crystal & symmetry & case & theory & remark & result \\
\hline
Rb3WO3F3 & R3 & N substituting for O, 1 in 9 & hybrid DFT (HSE06) & - & calculated largest spacing between adjacent energy levels near the Fermi level 2.706 eV; calculated ε(lowest unoccupied) − ε(highest occupied) 2.111 eV; total spin magnetic moment of the cell 1 μ_B \\
La2ScGe2 & P4/mbm & (100) surface, 7.5 Å film & BEEF-vdW & - & E$_{vac}$ − E$_{F}$ 2.83 eV \\
rhombohedral chromium trichloride & - & freestanding sheet, 2 layers & hybrid DFT (HSE06) & - & highest spin moment of any atom 2.778 μ_B \\
ZnSbN & Cm, No. 8 & point defect Cd$_\text{Zn}$ (site 2 of 2), 1 in 10 & rVV10 & - & a-axis lattice constant 8.071 Å; length of lattice vector b 3.382 Å; c-axis length 11.01 Å; average distance from the dopant site to its 7 nearest neighbors 2.976 Å; ΔV$_{atom}$/V$_{atom}$ 2.369 % \\
ScAsO$_{3}$ & R3m, No. 160 & - & DFT (r2SCAN) & - & conduction-band effective mass 1.13 mₑ \\
TlNiGaF$_{6}$ & P312, No. 149 & neutral point defect Tl$_\text{i}$, 27-atom cell, from the pure elements & mBEEF & doubtful: it includes the strain energy of another functional's geometry & defect formation enthalpy ΔH$_{f}$ 1.76 eV \\
ordered MnAs$_{0.5}$Sb$_{0.5}$ & P$\bar{6}$m2, No. 187 & (11$\bar{2}$0) facet, 5.6 Å film & hybrid DFT (HSE06) & - & DOS near E$_{F}$ (about ±0.2 eV) 0.259 states/eV per atom; spin polarization P close to the Fermi level 93.05 %; highest spin moment of any atom 4.333 μ_B \\
NbMnAs & P$\bar{6}$2m, No. 189 & neutral point defect V$_\text{Mn}$, 27-atom cell & hybrid DFT (HSE06) & not the ground state & DOS near E$_{F}$ (about ±0.4 eV) 0.359 states/eV per atom; spin polarization P close to the Fermi level 16.65 %; total spin magnetic moment of the cell 29.85 μ_B; highest spin moment of any atom 3.920 μ_B \\
Cd6S5Se & P2/m & P substituting for S (site 3 of 3), 1 in 10 & DFT (r2SCAN) & - & substitution energy 2.35 eV \\
Co3Zn & R-3m & (10-10) surface, 5.1 Å film & DFT (PBEsol) & - & magnetic moment 1.19 μ_B/atom \\
Fe$_{6}$Co & R$\bar{3}$, No. 148 & (11$\bar{2}$0) facet, 10.5 Å film & PBEsol+DMFT & - & maximum dynamically screened moment of a d shell in the paramagnetic state 2.529 μ_B; max. d-shell μ$_{inst}$ 2.753 μ_B \\
HfNi4Al3 & R-3m & neutral Ni-on-Hf antisite, 32-atom cell & vdW-DF3-opt1 & - & DOS near E$_{F}$ (about ±0.4 eV) 0.531 states/eV per atom \\
Sc3Zn9Al2 & C2/m & - & r²SCAN+rVV10+SOC & - & DOS near E$_{F}$ (about ±0.4 eV) 0.410 states/eV per atom \\
SnGe4 & C2/m & Al substituting for Sn, 1 in 6 & rSCAN & - & DOS near E$_{F}$ (about ±0.4 eV) 0.074 states/eV per atom \\
Mg5Y3 & Cmmm & neutral Mg interstitial, 32-atom cell, Y-rich & DFT (r2SCAN) & - & defect formation enthalpy ΔH$_{f}$ 1.62 eV \\
TaAlCo$_{3}$Cu & R3m, No. 160 & - & PET-OMat-S (machine-learned potential) & - & cell volume per atom 12.5 Å^3/atom \\